* Zr3Ni8Al (Cm), neutral Zr vacancy (next to 3 Al, 12 Ni and 1 Zr), 36-atom cell: HSEsol DOS near EF (about ±0.4 eV) 0.514 states/eV per atom
* Pd12V (Im-3), Pt-on-Pd substitution (Pt_Pd), 8.33% Pt: rev-vdW-DF2 DOS near EF (about ±0.4 eV) 1.244 states/eV per atom